Simulation summary

* orthorhombic Ga2GeSe5 in No. 63: DFT-LDA (remark: doubtful: it includes the strain energy of another functional's geometry) enthalpy of formation -0.2 eV/atom
* tetragonal Ti2Co3Nb in No. 123: MS2 (remark: doubtful: it includes the strain energy of another functional's geometry) enthalpy of formation -0.3 eV/atom
* tetragonal AlAg4Sc5 in No. 123: r2SCAN+D3(BJ) enthalpy of formation -0.3 eV/atom
* tetragonal InAg in No. 99, started as P4mm: DFT (PBEsol) enthalpy of formation 0.0 eV/atom
* orthorhombic TaZrN2 in No. 51: PET-OMAD-S (machine-learned potential) enthalpy of formation -1.6 eV/atom
* orthorhombic Sn2PbCaO6 in No. 25: DFT (PBEsol) enthalpy of formation -1.9 eV/atom
* L12 Ni3Ge: rVV10 enthalpy of formation -0.2 eV/atom; vs experimental value: formation enthalpy -117 kJ/mol
* orthorhombic CrVB4 in No. 51: DFT (PBEsol) enthalpy of formation -0.6 eV/atom